First-principles data

Formula  Space group  Case  Method  Remark  Result
InAl7N8  Cm  Sb on Al's site, an ordered alloy, on the 2a site with 4 N neighbours at a mean 1.91 Å  r2SCAN with HSE06 band edges  such peaks were too low in GaN  emission peak if radiative (hole capture at charge +1) 1.66 eV
bixbyite Y2O3  -  K substitutional on Y, substitutional site 8a, coordination number 6 with O ligands, mean bond length at the site 2.28 Å  r2SCAN with HSE06 band edges + a polaron self-interaction correction  such peaks were too low in GaN  emission peak if radiative (electron capture at charge -1) 3.03 eV
α-Al2O3  R-3c  interstitial As  r2SCAN with HSE06 band edges  a lower state may be missing; the guest may have taken a host atom's site; such peaks were too low in GaN  emission peak if radiative (hole capture at charge -3) 4.62 eV
HfO2  Pca21  Pb on Hf's site  r2SCAN with HSE06 band edges  such peaks were too low in GaN  emission peak if radiative (hole capture at charge -1) 2.09 eV
3R-MoS2  -  Ru substitutional on Mo  r2SCAN+rVV10 with HSE06 band edges  such peaks were too low in GaN  emission peak if radiative (electron capture at charge +1) 0.74 eV
GaN  -  K substitutional on Ga  r2SCAN with HSE06 band edges + a polaron self-interaction correction  such peaks were too low in GaN  emission peak if radiative (electron capture at charge -1) 0.81 eV
hexagonal GeO2  -  F substitutional on O  r2SCAN with HSE06 band edges  such peaks were too low in GaN; this method missed its lab check on levels  emission peak if radiative (hole capture at charge -1) 1.71 eV
rhombohedral AlF3  -  O substitutional on F  r2SCAN with HSE06 band edges  such peaks were too low in GaN; this method missed its lab check on levels  emission peak if radiative (electron capture at charge 0) 3.43 eV
β-Si3N4  -  La substitutional on Si  r2SCAN with HSE06 band edges  such peaks were too low in GaN; this method missed its lab check on levels  emission peak if radiative (electron capture at charge 0) 2.86 eV
inverse spinel Zn2SnO4  P4122  Sr substitutional on Sn  r2SCAN with HSE06 band edges + a polaron self-interaction correction  such peaks were too low in GaN  emission peak if radiative (electron capture at charge -1) 0.90 eV
rhombohedral YOF  -  C substitutional on Y  r2SCAN with HSE06 band edges  such peaks were too low in GaN; this method missed its lab check on levels  emission peak if radiative (hole capture at charge -1) 1.40 eV
tetragonal perovskite PbTiO3  -  S substitutional on O, substitutional site 1b, coordination number 1 with Ti ligands, mean bond length at the site 1.76 Å  r2SCAN with HSE06 band edges  an unsure finite-size correction; such peaks were too low in GaN  emission peak if radiative (electron capture at charge +6) 1.59 eV
ZrO2  P42/nmc  Sb on Zr's site  r2SCAN with HSE06 band edges  such peaks were too low in GaN; this method missed its lab check on levels  emission peak if radiative (hole capture at charge -1) 2.07 eV
4H-SiC  P63mc  interstitial Ni  r2SCAN with HSE06 band edges  a lower state may be missing; such peaks were too low in GaN  emission peak if radiative (electron capture at charge +1) 2.16 eV
diamond cubic Si  Fd-3m  Ta on Si's site  r2SCAN with HSE06 band edges  such peaks were too low in GaN  emission peak if radiative (electron capture at charge +1) 0.40 eV
ZnInGaO4  R3m  Au substitutional on Zn  r2SCAN with HSE06 band edges  such peaks were too low in GaN; this method missed its lab check on levels  emission peak if radiative (hole capture at charge 0) 1.07 eV